Computed values

AuAlCl4 in C2/m, at 2 GPa
functional: PBE+D3(BJ)
electron effective mass: 0.44 m_e

ordered CdS0.5Se0.5 in Cm, No. 8, +4.5% shear strain between [100] and [010]
functional: r²SCAN
electron effective mass: 0.12 m_e

ordered GaSe0.625S0.375 in P3m1, No. 156
functional: r2SCAN+D3(BJ)
electron effective mass: 0.23 m_e

Ga3Al3P5As in P3m1, No. 156, +1% biaxial strain in the (0001) plane, other dimensions held
functional: RPBE
electron effective mass: 0.16 m_e

rhombohedral lanthanum aluminum oxide in R-3c, No. 167, +3% biaxial strain in the (11-20) plane, other dimensions held
functional: mBJ
remark: doubtful
electron effective mass: 1.78 m_e

InScO3 in C2/m, No. 12
functional: PBEsol
electron effective mass: 0.41 m_e

CdInGaO4 in R3m
functional: PBEsol
electron effective mass: 0.15 m_e

ordered Zn0.5Cd0.5Ge0.5Si0.5O3 in R3, No. 146, +3% uniaxial strain along [0001]
functional: r²SCAN
electron effective mass: 0.28 m_e

rutile-type nickel difluoride, +1.6% biaxial strain in the (001) plane
functional: r²SCAN
electron effective mass: 2.18 m_e

SrZnAsF in P4/nmm, on the lattice of SrZnPF
functional: PBEsol
electron effective mass: 0.22 m_e

ordered CdS0.6Se0.4 in R3m, No. 160
functional: PBEsol
electron effective mass: 0.08 m_e

demicheleite-(Br) (BiSBr) in Pnma, +2% biaxial strain in the (010) plane
functional: r2SCAN+D4
electron effective mass: 0.42 m_e

ordered Ga1.5Al0.5O3 in Cm, No. 8, -1.6% uniaxial strain along [010]
functional: PBEsol+D3
electron effective mass: 0.26 m_e

Hf3Si3N8 in R3, No. 146
functional: PBE
electron effective mass: 0.91 m_e

ordered ZnSnP1.5As0.5 in C2, No. 5
functional: PBEsol+U
electron effective mass: 0.06 m_e

ordered K1.5Na1.5Au3As2 in Cm, No. 8
functional: PBEsol
remark: doubtful: the gap is so narrow that the bands may be inverted
electron effective mass: 0.13 m_e

Si2GeO6 in C222, No. 21
functional: PBEsol
electron effective mass: 0.54 m_e

Sc6InN7 in R-3m, No. 166, +0.75% uniaxial strain along [11-20]
functional: PBE
remark: doubtful: the gap is so narrow that the bands may be inverted
electron effective mass: 0.34 m_e

PbHg4Se5 in Imm2
functional: LDA
remark: doubtful
electron effective mass: 0.29 m_e

GaSBr in Pmmn, No. 59
functional: r²SCAN
remark: doubtful
electron effective mass: 0.64 m_e

KFeCr2O8 in C2/m
functional: PBE
remark: doubtful
electron effective mass: 1.12 m_e

GaAl5P3As3 in P3m1, No. 156, +1% biaxial strain in the (0001) plane
functional: PBEsol+D3(BJ)
electron effective mass: 0.33 m_e

Al5NP3As in Cm, No. 8
functional: PBE
electron effective mass: 0.20 m_e

B2NP in Cm, No. 8, -1.5% biaxial strain in the (001) plane
functional: PBEsol
electron effective mass: 0.46 m_e